Simulation summary

When B bound to the C vacancy in hexagonal AlTa2C in P6_3/mmc (B in 6-fold Ta coordination) is calculated with r2SCAN, the Bader charge of B is -1.62 e and the Bader volume of B is 10.8 Å³.